Crystal, Space group, System, Method, Remark, Result
gaseous Ni(OH)(dmamp), -, name: (1-dimethylamino-2-methyl-2-propoxo)(hydroxo)nickel, G0W0@ωB97X-D3(BJ)//ωB97X-D3(BJ), not checked against measurements, "binding energy of occupied level 19 (counted from the highest, with levels of like energy grouped) 12.9 eV; binding energy of occupied level 20 (counted from the highest, with levels of like energy grouped) 12.9 eV; binding energy of occupied level 21 (counted from the highest, with levels of like energy grouped) 13.0 eV; binding energy of occupied level 22 (counted from the highest, with levels of like energy grouped) 13.3 eV; binding energy of occupied level 23 (counted from the highest, with levels of like energy grouped) 13.4 eV; binding energy of occupied level 24 (counted from the highest, with levels of like energy grouped) 13.5 eV"
gas-phase protolysis ScCp2Cl + HCOOH → Sc(HCOO)CpCl + CpH, -, -, transition-state theory with Eckart tunneling on ωB97M-V//ωB97X-D3(BJ), "this method missed its lab check on rates; overstated, as the saddle lies below the reactants", "log10 of the rate constant in cm³ molecule⁻¹ s⁻¹ (100 °C, high-pressure limit) -14.4; log10 of the rate constant in cm³ molecule⁻¹ s⁻¹ (200 °C, high-pressure limit) -14.7; log10 of the rate constant in cm³ molecule⁻¹ s⁻¹ (300 °C, high-pressure limit) -14.7; log10 of the rate constant in cm³ molecule⁻¹ s⁻¹ (400 °C, high-pressure limit) -14.8"
Al(iPr-amd)I adsorbed on Al-terminated NiAl(100), -, "iPr-amd: N,N'-diisopropylacetamidinate", RPBE//rev-vdW-DF2, "the same calculation in rev-vdW-DF2 missed its lab check; some starts fell apart, so it may be short-lived", "formation energy (against Al(s), CH4(g), NH3(g), HI(g) and H2(g)) 6.12 eV"
silylation channel of the gas-phase Ga(CH3)3 + Si2Cl6 reaction leading to Ga(SiCl3)(CH3)2 + SiCl3CH3, -, -, r2SCAN-D4//ωB97X-D3(BJ), not checked against measurements, reaction enthalpy at 298 K -57.4 kJ/mol
Ti diffusion along the coincidence interface of Mo(110) with Ta-terminated WC-type TaN(0001), -, "matched at 15:14 surface cells, rotated by 0.4°, TaN strained by 1.4% and -0.7%", DFT-PBEsol, the same calculation in r2SCAN missed its lab check; an idealized interface, energy of the substitutional Ti above the most stable state of Ti there 0.00 eV; energy of the pair of substitutional Ti and a vacancy on Mo sites above the most stable state of Ti there 2.92 eV
first intermediate in the aqueous cleavage of the Si-Si bond of Si(SiH3)F2-SiH3 (a cluster model of silicon) by F⁻, -, "1 further explicit water, etchant at 1 mol/L, associative path; at this point: adduct", B3LYP-D4/C-PCM, -, Si-Si distance (bond to the leaving group) 2.356 Å
"TaN(100) (cubic, clean, distorted)", -, "surface Ta atom (bonded to 5 N, and to O of the adsorbate; 0.4 Å below the adsorbate-free surface's top heavy atom) beside intact adsorbed acetone, coverage 0.65 per nm²", RPBE ΔSCF on r2SCAN+rVV10 geometries, "its lab check passed, but had no case like this; the thin slab distorts; the surface is metastable, as it has a lower form; the slab is probably too thin, so it may be 0.4 eV off", core-level Ta 4f7/2 binding-energy shift (relative to the substrate's own line) 0.11 eV
h-BN, P63/mmc, "C on B's site next to Mg on B's site, at the measured lattice, charge 0, C1 symmetry", RPBE, -, bond length C-N (the shortest at the defect) 1.308 Å
clean GaAs(001)-c(4×4)β surface, -, "reaction Bi(CH3)3(g) → Bi(CH3)2* + CH3* (dissociative adsorption) at the two atoms of one dimer (bare As and bare As), the dimer is the middle one of its block, 1.28 nm² cell", HSE06-D3(BJ)//r2SCAN+rVV10, not checked against measurements, adsorption energy before reaction (negative if bound) -0.65 eV; reaction energy (from the separated reactants to the product) -1.23 eV
"GaAs (111)A (clean, 2x2 reconstruction)", -, "neutral Cd atom on Ga's site, 1.66 nm² cell", r2SCAN+rVV10, -, mean length of the Cd atom's bonds to the host (in the top atomic layer) 2.59 Å; mean length of the Cd atom's bonds to the host (in the third atomic layer) 2.64 Å; mean length of the Cd atom's bonds to the host (in the fifth atomic layer) 2.57 Å
amorphous HfO2 on amorphous In2O3, -, Hf atom (bonded to 6 O at 2.00 to 2.20 Å; 3.0 Å from the defect's centre; 0.5 Å into the amorphous HfO2 from the interface) at an O vacancy with added N (charge +5; 0.4 Å into the amorphous In2O3 from the interface) in a stack, HSE06 ΔSCF, atoms' shifts narrowly missed their lab check; one small model of the interface; includes a wider rearrangement of the stack; an unsure alignment; atoms move off their sites; the passivant doesn't stay bonded at the defect; a lower structure may be missing; the frozen core made Hf's shifts 21% too large in test molecules, core-level Hf 4f binding-energy shift (relative to the mean line inside the amorphous HfO2 without the defect) 0.12 eV
low-cristobalite SiO2 (101) facet terminated by single silanols at 4.9/nm², -, "C atom (in C2H6ClO3Si; bonded to 3 H and O) of the adsorbed product of the step O-SiMe2Cl* + O3 → O-SiMeCl(OOOMe)* (earlier: SiMe2Cl2 binds at O-H and loses Cl as HCl), coverage 0.61 per nm²", r2SCAN on r2SCAN+rVV10 geometries, the product may have lower forms, "Bader charge of C (ground state) 0.51 e; Bader charge of C (with the core hole, counting its charge) -0.59 e; adsorbate's gain of Bader electrons with the core hole (which overstates the charge transfer) 0.06"
transition state of the gas-phase protolysis MoH(CH3O)Cp2 + CH3OH → Mo(CH3O)2Cp2 + H2, -, singlet path, ωB97X-D3(BJ), -, H-H distance (forming bond) 1.02 Å; H-H Mayer bond order (forming bond) 0.43
one additional S atom incorporated in an amorphous W2N matrix, -, "mean over cells, without zero-point energy", DFT (r2SCAN), "not checked against measurements; a site's energy may be too low, if the glass itself settled; the glass itself settled at a saddle, which makes this unsure; a cell of the glass isn't fully settled; the settled glass's own saddles weren't calculated, which makes the barrier unsure; a most stable site has a host atom moved to another place, and a lower one may have been missed; an unconverged hop may be higher; leaves out a cell with no converged saddle; for H in metallic glasses such barriers are mostly above the measured ones; a learned potential made the glass", activation energy of diffusion 3.85 eV
cubic ruthenium monoaluminide, Pm-3m, "vacancy-mediated Zr diffusion, on Al's site, paired with a vacancy of Al", RPBE on r2SCAN geometries, not checked against measurements; a structure wasn't relaxed in its final electronic state; the vacancy wasn't relaxed in its final electronic state; in the lowest pair an atom of Ru has filled the Al vacancy and left its own site empty, solute-vacancy binding energy (positive if they attract) 0.12 eV
gaseous ZnCl2(NMe3), -, name: dichloro(trimethylamine)zinc, binary-encounter-Bethe (BEB) theory on G0W0 levels//ωB97X-D3(BJ), this method missed its lab check, peak total electron-impact ionization cross section 20.0 Å²
amorphous Ga-Zn-O with Ga:Zn = 1:1, -, "36 Ga atoms, defect-free, quenched sample 8", LAK on r2SCAN geometries, such values missed their lab check; a learned potential made the glass, mean size of the quadrupole coupling C_Q of ⁷¹Ga (over all) 14.0 MHz; mean size of the quadrupole coupling C_Q of ⁷¹Ga (over the 28 bonded to 4 O) 13.8 MHz; mean size of the quadrupole coupling C_Q of ⁷¹Ga (over the 8 bonded to 5 O) 14.4 MHz
solution-phase reaction H3PO4 + Si(OH)2(OSiH3)(CH2CH2CF3) → Si(OH)2(CH2CH2CF3)(OP(O)(OH)2) + SiH3(OH) (solvent: water), -, "undissociated molecules at 1 mol/L in pure water, no explicit solvent", ωB97M-V/C-PCM//B3LYP-D4, checked against only a few measurements, Gibbs energy of reaction at 25 °C 10.9 kJ/mol
SiO2 on Si3N4, -, N atom (bonded to 3 Si at 1.68 to 1.75 Å; 2.7 Å from the defect's centre; 1.4 Å into the amorphous Si3N4 from the interface) at an N dangling bond (backed by two Si) with Se in place of the N (charge -2; 3.7 Å into the amorphous Si3N4 from the interface) in a stack, r2SCAN ΔSCF on HSE06 geometries, atoms' shifts narrowly missed their lab check; one small model of the interface; atoms move off their sites, core-level N 1s binding-energy shift (relative to the same atom without the defect) -2.82 eV
dissociation of adsorbed CH4 into adsorbed CH3 and H on the Si/Ti-terminated Ti5Si3(0001) surface, -, -, harmonic transition-state theory on RPBE//rev-vdW-DF2, "the program warned about an electronic state; the reactant is unbound in this method, so this means little", log10 of the forward rate constant in s⁻¹ (200 °C) 3.9; log10 of the forward rate constant in s⁻¹ (300 °C) 5.2; log10 of the forward rate constant in s⁻¹ (400 °C) 6.1
"reduction half-reaction of [Sn(C6H5O7)(OH)3]²⁻ in aqueous solution, [Sn(C6H5O7)(OH)3]²⁻ + 2 H⁺ + 2 e⁻ → [Sn(C6H4O7)(H2O)]²⁻ + 2 H2O", -, "ligand, in any protonation state: citrate", r2SCAN-D4/SMD//B3LYP-D4 with 12 explicit outer waters, the method's mean absolute error on like measurements is 0.30 V, standard reduction potential vs SHE 0.04 V
clean a-Al2O3, -, "top Al atom (originally bonded to 3 O) carrying 3 Cl and 1 TMEDA (the surface has 3 H on its O atoms; TMEDA = tetramethylethylenediamine), 1.11 nm² cell", r2SCAN+rVV10, a state may be metastable; crowded by its periodic images; one patch of a glass that a learned potential made, outward displacement of the Al atom 1.11 Å; number of the Al atom's remaining bonds to the surface 2
interstitial H near the interface of Al2O3 on cation-terminated In0.5Ga0.5As(001), -, "4.4 Å into the amorphous Al2O3 from interface 1, the upper cation-terminated (001) face of In0.5Ga0.5As against Al2O3, bonded to 1 O at charge +1, bonded to 1 Al at charge -1", HISS, one site in one model; shallow levels aren't counted; its depth differs with its charge, stable charge across the gap of In0.5Ga0.5As 1 e
diffusion of Ru along the fcc Ir Σ5 (210)[001] symmetric tilt GB, -, -, DFT (r2SCAN), this method missed its lab check; not relaxed in its magnetic state, segregation energy from its most stable site in bulk Ir (negative if bound) -0.02 eV
amorphous In-Ga oxide (In:Ga = 1:2), -, "O atom (bonded to 2 In and 1 Ga; 3.83 Å from the defect) at an O vacancy (charge +2; the missing O was bonded to 1 In and 2 Ga; nearest metals Ga at 2.0 Å, Ga at 2.3 Å, In at 2.5 Å, Ga at 2.9 Å and Ga at 3.1 Å)", DFT (r2SCAN), such values missed their lab check; a learned potential made the glass, quadrupole coupling C_Q of ¹⁷O 4.57 MHz; field-gradient asymmetry η 0.17
Cl-passivated 2×1 Ge(100) surface with each dimer atom capped by a single Cl, -, "recoil ejection of Cl from the surface, kick 25° from the outward normal at a random open azimuth to the Cl atom, which has 1 Cl-Ge bond to the surface and is outermost, 1.28 nm² cell at 0 K, one trajectory after a recoil of 4.607 eV", r2SCAN molecular dynamics, -, greatest force pulling the Cl back 2.45 eV/Å; rise of the Cl at the greatest force 0.61 Å; angle of its flight from the normal (as the Cl comes clear) 54 degrees; kinetic energy of its lateral motion (as the Cl comes clear) 0.59 eV; kinetic energy of the slab (as the Cl comes clear) 0.22 eV; largest displacement in the slab (as the Cl comes clear) 0.50 Å
the gas-phase ion-pair formation e⁻ + Sn(OH)(iPr-amd) → Sn(OH)⁻ + iPr-amd⁺ (rearranged) + e⁻, -, "iPr-amd: N,N'-diisopropylacetamidinato", PBE0-D3(BJ)//ωB97X-D3(BJ), not checked against measurements, thermochemical threshold energy at 0 K 8.19 eV
amorphous Ga-Zn-O with Ga:Zn = 5:1, -, "Ga atom (neighbours O at 1.86, 1.87, 1.96 and 2.18 Å; H at 1.55 Å; nearest metal Ga at 2.77 Å; 1.55 Å from the defect) at interstitial H (charge -1; as H on metal; nearest metals Ga at 1.6 Å, Ga at 2.1 Å, Ga at 2.5 Å, Ga at 3.0 Å and Ga at 3.7 Å)", DFT (r2SCAN), "not checked against measurements; a learned potential made the glass; usually not the lowest form at this charge; includes a lasting rearrangement of the glass; without the cell's charged background, about 0.2 eV higher per unit of positive charge; with the core hole its sign may differ", initial-state Ga 1s binding-energy shift (relative to its element's mean in the defect-free film) -0.31 eV; initial-state Ga 1s binding-energy shift (relative to the same atom without the defect) -0.17 eV
the gas-phase dissociation Si(tBu)Cl3 → Si(tBu)Cl2 + Cl, -, -, CCSD(T)//ωB97X-D3(BJ), not checked against measurements, bond dissociation energy at 0 K 4.80 eV
reaction H2* → 2 H* on Ru(10-15) precovered with 3.0 tmm per nm², -, "1.35 nm² cell, tmm: trimethylenemethane", rev-vdW-DF2, this method missed its lab check on clean surfaces' barriers; the search may have missed a lower arrangement of the layer; no saddle was found on the path, "energy of the proposed path's top above the adsorbed reactant 0.06 eV; energy of the proposed path's top above the separately adsorbed products 0.69 eV; energy of the proposed path's top relative to the gas-phase reactant -0.26 eV; energy of the proposed path's top less that on the clean surface, both relative to the gas 0.24 eV"
(111) SrO/BaO superlattice in the rock-salt structure, -, "3 and 1 cation planes in turn, stress-free", DFT-PBEsol, not checked against measurements, energy relative to 0.75 rock-salt SrO + 0.25 rock-salt BaO 29.8 meV per formula unit
α-gallium(III) nitride, -, "Mg-F pair (Mg_Ga–F_N), charge 0, spin 1/2, about C1 symmetry, nucleus: Ga with 4 N at 1.94 to 1.95 Å, 3.14 Å from the atom with the most spin", PBEsol on HSE06 geometries, this charge is never the stable one, quadrupole coupling eQVzz/h of ⁶⁹Ga 2.12 MHz; net spin on the atom (in its Voronoi cell) 0.011 electrons